First-principles data

rev-vdW-DF2 gives the band of the O-H stretch of hydrogen-bonded OH bonded to Hf and Si (one mode per cell) at the reacting site before the step O-HfCl3* + NH3 → O-HfCl2(NH2)* + HCl (earlier: HfCl4 binds at O-H and loses Cl as HCl) on Q³ α-cristobalite SiO₂(101) surface (4.9 SiOH nm⁻²) (cell area 1.6 nm²) (remark: not checked against measurements) a surface-normal component of the infrared intensity per cell of 1.0 km/mol. PBEsol gives the band of the twist of SiH2 bonded to C and Ge (mixed with the rock of CH3 bonded to Si; one mode per cell) at the reacting site after the step SiH3CH3(g) → SiH2CH3* + H* (at neighbouring atoms of two dimers in one row (bare Ge and bare Ge)) on bare silicon (001) surface with a 2×1 reconstruction (cell area 2.4 nm²) (remark: not checked against measurements; the product may have lower forms; rough, from few k-points) an integrated IR absorption intensity per cell, summed over both in-plane polarisations of 49 km/mol. PBEsol gives the band of the rock of NH2 bonded to Si (one mode per cell) at the reacting site after the step N-HfCl3* + NH3 → N-HfCl2(NH2)* + HCl (earlier: HfCl4 binds at N-H and loses Cl as HCl) on β-Si3N4(0001) with 6.0 NH2 and 6.0 NH per nm² (1.5 nm² cell) (remark: not checked against measurements; the product may have lower forms; less sure, as it couples to atoms that were held; rough, from few k-points) an integrated IR absorption intensity per cell, summed over both in-plane polarisations of 19 km/mol.